Ti2Ir [I4/mmm]; PET-OMat-S (machine-learned potential); lowest optical phonon frequency at Γ (imaginary shown as negative): 169.2 cm^-1
ordered In0.2Ga0.6Al0.2P [Imm2]; PBEsol; lowest optical phonon frequency at Γ (imaginary shown as negative): 62.37 cm^-1
Sc5AsTe5 [C2/m]; PET-OMat-S (machine-learned potential); lowest optical phonon frequency at Γ (imaginary shown as negative): 54.62 cm^-1
NbSiSb [P4/nmm]; PBEsol; lowest optical phonon frequency at Γ (imaginary shown as negative): 110.9 cm^-1
TlCrO2Cl2 [Pmm2]; rVV10; lowest optical phonon frequency at Γ (imaginary shown as negative): 39.33 cm^-1
BeHg3S4 [I-42m]; PET-OMat-S (machine-learned potential); lowest optical phonon frequency at Γ (imaginary shown as negative): 34.78 cm^-1
Ca3Ir2Ge4 [C2/m]; SevenNet-l3i5 (machine-learned potential); lowest optical phonon frequency at Γ (imaginary shown as negative): 48.76 cm^-1
TiTaNbIr [F-43m]; SevenNet-0 (machine-learned potential); lowest optical phonon frequency at Γ (imaginary shown as negative): 91.88 cm^-1
Pb2CdS2Se [P1]; MACE-MPA-0 (machine-learned potential); lowest optical phonon frequency at Γ (imaginary shown as negative): 34.21 cm^-1
Ca4LaSe5 [I4/mmm]; PET-OMat-S (machine-learned potential); lowest optical phonon frequency at Γ (imaginary shown as negative): 46.03 cm^-1
MgLaSc2Pd4 [R-3m]; PBEsol; lowest optical phonon frequency at Γ (imaginary shown as negative): 63.56 cm^-1
RbScGeCl6 [P312]; PBEsol; lowest optical phonon frequency at Γ (imaginary shown as negative): 23.29 cm^-1
LaIr2Al3 [Cmcm]; PET-OMat-S (machine-learned potential); lowest optical phonon frequency at Γ (imaginary shown as negative): 63.47 cm^-1
BaAlSnH [P3m1]; PET-OMat-S (machine-learned potential); lowest optical phonon frequency at Γ (imaginary shown as negative): 97.86 cm^-1
Mg5Ni [P4/mmm]; PET-OMat-S (machine-learned potential); lowest optical phonon frequency at Γ (imaginary shown as negative): 94.87 cm^-1
Pt7ZnSi2 [I4/mmm]; PBEsol; lowest optical phonon frequency at Γ (imaginary shown as negative): 57.85 cm^-1
Ba2AuO2I [R-3m]; BEEF-vdW; lowest optical phonon frequency at Γ (imaginary shown as negative): 40.00 cm^-1
V2Mo3 [R-3m]; PET-OMAD-S (machine-learned potential); lowest optical phonon frequency at Γ (imaginary shown as negative): 203.5 cm^-1
InGa4NAs4 [Cm]; PBEsol; lowest optical phonon frequency at Γ (imaginary shown as negative): 46.73 cm^-1
Zr3TaN2 [Cmcm]; PBEsol; lowest optical phonon frequency at Γ (imaginary shown as negative): -33.41 cm^-1
BaSrAu4 [Immm]; PET-OMat-S (machine-learned potential); lowest optical phonon frequency at Γ (imaginary shown as negative): 30.55 cm^-1
TaPt4 [I4/m]; EAM (force field); lowest optical phonon frequency at Γ (imaginary shown as negative): 80.11 cm^-1
SrRh2SiGe [P4/nmm]; PET-OMat-S (machine-learned potential); lowest optical phonon frequency at Γ (imaginary shown as negative): 74.82 cm^-1
Ti7Cr6 [R-3m]; PBEsol; lowest optical phonon frequency at Γ (imaginary shown as negative): 72.59 cm^-1
V3Ni2 [I4/mmm]; PBEsol; lowest optical phonon frequency at Γ (imaginary shown as negative): 114.2 cm^-1
Hg2SiTe4 [I-42m]; PET-MAD-S 1.6 (machine-learned potential); lowest optical phonon frequency at Γ (imaginary shown as negative): 29.72 cm^-1
RuNiCu2 [R3m]; r2SCAN; lowest optical phonon frequency at Γ (imaginary shown as negative): 88.47 cm^-1
Pd2Ag2Al [I4/mmm]; PET-OMAD-S (machine-learned potential); lowest optical phonon frequency at Γ (imaginary shown as negative): 87.66 cm^-1
PtV2Se6 [C2/m]; rVV10; lowest optical phonon frequency at Γ (imaginary shown as negative): 60.97 cm^-1
Hf2TiAl3 [P63/mmc]; PBEsol; lowest optical phonon frequency at Γ (imaginary shown as negative): 72.50 cm^-1
Ti2TaSi6 [C222]; PET-OMat-S (machine-learned potential); lowest optical phonon frequency at Γ (imaginary shown as negative): 115.5 cm^-1
WRu2Zn [P4/mmm]; PBEsol; lowest optical phonon frequency at Γ (imaginary shown as negative): 113.1 cm^-1